DFT results

Q: What does r2SCAN with HSE06 band edges give for the P_i defect in Zn4SeS3 (P-43m) (an ordered alloy) (remark: a lower state may be missing)?
A: The no-phonon line energy for electron trapping by the defect in charge state +1 is 2.07 eV and the Franck-Condon shift dFC for capture of an electron by a center of charge +1 is 1.99 eV.

Q: What does DFT-HSE06 give for the Ta_i defect in Al4Sb3As (P-43m) (an ordered alloy) (remark: a lower state may be missing; this method missed its lab check on levels)?
A: The zero-phonon line energy E_ZPL for capture of a hole by the defect with charge +1 is 0.81 eV, the relaxation energy E_rel (hole capture, initial charge +1) is 0.12 eV, the mean phonon energy ħω for hole capture at q = +1 is 33 meV, the Huang–Rhys factor S (lower bound, hole capture, q = +1) is 3.6, the classical activation energy for non-radiative capture of a hole by the defect with charge +1 is 1.00 eV and the peak emission energy Eem for hole capture at charge +1 (if radiative) is 0.69 eV.

Q: What does r2SCAN with HSE06 band edges give for the Se_O defect in trigonal yttrium oxyfluoride?
A: The no-phonon line energy for electron trapping by the defect in charge state +2 is 4.35 eV, the Franck-Condon shift dFC for capture of an electron by a center of charge +2 is 2.88 eV, the mean phonon energy ħω for electron capture at q = +2 is 44 meV, the Huang–Rhys factor (lower bound) for electron capture in the +2 charge state is 65.1, the configuration-coordinate crossing-point barrier for electron capture by the +2 charge state is 0.19 eV and the 300 K emission peak width (FWHM) for capture of a CBM electron by the +2 charge state is 1.01 eV.

Task: estimate the DFT-HSE06 result for interstitial K in HfZrO4 (P21) (an ordered alloy) (remark: a lower state may be missing; the carriers may be the host's own; this method missed its lab check on levels).
Answer: zero-phonon line energy E_ZPL for capture of a hole by the defect with charge 0 4.70 eV, relaxation energy E_rel (hole capture, initial charge 0) 1.24 eV, mean phonon energy ħω for hole capture at q = 0 59 meV, Huang–Rhys factor S (lower bound, hole capture, q = 0) 21.1, classical activation energy for non-radiative capture of a hole by the defect with charge 0 2.43 eV and peak emission energy Eem for hole capture at charge 0 (if radiative) 3.47 eV

Q: What does r2SCAN with HSE06 band edges give for the B_O defect in C-type lanthana (remark: an unsure finite-size correction)?
A: The no-phonon line energy for electron trapping by the defect in charge state +5 is 2.47 eV, the Franck-Condon shift dFC for capture of an electron by a center of charge +5 is 0.78 eV, the mean phonon energy ħω for electron capture at q = +5 is 46 meV, the Huang–Rhys factor (lower bound) for electron capture in the +5 charge state is 17.1, the configuration-coordinate crossing-point barrier for electron capture by the +5 charge state is 0.92 eV and the 300 K emission peak width (FWHM) for capture of a CBM electron by the +5 charge state is 0.53 eV.

Q: What does DFT-HSE06 give for the Pd_Al defect in luzonite-type AlGa3As4 (an ordered alloy)?
A: The no-phonon line energy for electron trapping by the defect in charge state 0 is 0.98 eV.

Q: What does r2SCAN with HSE06 band edges give for the Ag_i defect in GaAl7N8 (gallium aluminum nitride) (Cm) (an ordered alloy) (remark: a lower state may be missing; an unsure finite-size correction)?
A: The no-phonon line energy for electron trapping by the defect in charge state +2 is 4.57 eV, the Franck-Condon shift dFC for capture of an electron by a center of charge +2 is 0.56 eV, the mean phonon energy ħω for electron capture at q = +2 is 69 meV, the Huang–Rhys factor (lower bound) for electron capture in the +2 charge state is 8.1, the configuration-coordinate crossing-point barrier for electron capture by the +2 charge state is 7.15 eV and the 300 K emission peak width (FWHM) for capture of a CBM electron by the +2 charge state is 0.50 eV.

Q: What does DD-RSH-CAM give for the Fe_i defect in zinc-blende cadmium sulphide (remark: a lower state may be missing; a charge may not be stable; this method missed its lab check on levels)?
A: The no-phonon line energy for electron trapping by the defect in charge state +3 is 2.45 eV, the Franck-Condon shift dFC for capture of an electron by a center of charge +3 is 0.54 eV, the mean phonon energy ħω for electron capture at q = +3 is 33 meV, the Huang–Rhys factor (lower bound) for electron capture in the +3 charge state is 16.5, the configuration-coordinate crossing-point barrier for electron capture by the +3 charge state is 1.70 eV and the PL peak position for radiative electron capture by the +3 charge state is 1.91 eV.